Computed values

amorphous Ga-Zn oxide (Ga:Zn = 5:1), Ga atom (bonded to 5 O; 3.63 Å from the defect) at an O vacancy holding one H (charge -1; as H on metal; the missing O was bonded to 2 Ga and 1 Zn; nearest metals Ga at 1.4 Å, Ga at 1.8 Å, Zn at 2.8 Å, Ga at 3.2 Å and Ga at 3.3 Å) | LAK on r2SCAN geometries (remark: such values missed their lab check; a learned potential made the glass; metals trap two of the electrons) | C_Q (e²qQ/h) of ⁷¹Ga: 14.4 MHz
interstitial O in amorphous In-Zn oxide (In:Zn = 1:5), mean over sites | HISS (remark: a learned potential made the glass; not checked against measurements; it may sooner change its charge at most sites; a lower hop is often missed) | lowest single-hop barrier (charge -2, the spare oxide ion moves on): 1.15 eV | lowest single-hop barrier (charge 0, the O-O bond passes to another pair of O): 1.71 eV